Calculated properties

| Formula | Case | Method | Remark | Shortest Si–Co bond [Å] | Distance from Si to its farthest bonded Co neighbor [Å] | d(Si–Si) [Å] | Bond length between surface Si and adsorbate C [Å] |
|---|---|---|---|---|---|---|---|
| bare CoSi2(111), ending in a Si-Co-Si trilayer | surface Si atom (bonded to 3 Co and Si, and to C of the adsorbate; level with the adsorbate-free surface's top heavy atom) beside intact adsorbed MgCp2, coverage 0.91 per nm² | r²SCAN+rVV10 | partly dissociated, with a bond stretched by over 18% | 2.27 | 2.29 | 2.57 | 2.15 |